HgCl2 [P-3m1] was studied in rev-vdW-DF2 (remark: doubtful: two programs disagree under rev-vdW-DF2), where its energy per atom referenced to the Pnma structure equals 41.62 meV/atom. Within LDA, CO2 [P42/mnm] (remark: doubtful: it includes the strain energy of another functional's geometry) is found to have an energy per atom referenced to the Pnma structure of -6.31 meV/atom. Within vdW-DF3-opt1, PtPdSi [#129] (remark: doubtful: it includes the strain energy of another functional's geometry) is found to have an energy per atom referenced to the Pnma structure of 88.74 meV/atom. Within RPA@PBEsol, vanadium(II) sulfide [#225] (remark: not the ground state; doubtful: it includes the strain energy of another functional's geometry) is found to have an energy per atom referenced to the Pnma structure of 305.1 meV/atom.